Calculated properties

bilayer of a-HfO₂ on top of a-SiO₂, O atom (bonded to 1 H at 0.97 Å and 3 Hf at 2.27 to 2.39 Å; bonded to the added H; 2.3 Å into the amorphous HfO2 from the interface) at an O vacancy with added 2 H (charge +4; 0.3 Å into the amorphous HfO2 from the interface) in a stack
functional: HSE06
remark: one small model of the interface; includes a wider rearrangement of the stack; an unsure alignment; the passivant doesn't stay bonded at the defect
intrinsic-atomic-orbital (IAO) charge of O (ground state): -0.78 e

GeO₂ film on the Ge(001) substrate, O atom (bonded to 2 Ge at 1.73 to 1.75 Å with an angle of 129°; 2.7 Å from the defect's centre; 4.0 Å into the amorphous GeO2 from the interface) at an O vacancy (charge 0; 1.5 Å into the amorphous GeO2 from the interface) in a stack
functional: HSE06
remark: one small model of the interface
intrinsic-atomic-orbital (IAO) charge of O (ground state): -0.82 e

bilayer of a-Al₂O₃ on top of a-InGaZnO₄, O atom (bonded to 1 H at 0.96 Å, 1 In at 2.14 Å and 1 Zn at 2.26 Å; bonded to the added H; 4.7 Å into the amorphous InGaZnO4 from the interface) at C on O's site with added H (charge +5; 2.7 Å into the amorphous InGaZnO4 from the interface) in a stack
functional: HSE06
remark: one small model of the interface; includes a wider rearrangement of the stack; atoms move off their sites
intrinsic-atomic-orbital (IAO) charge of O (ground state): -0.84 e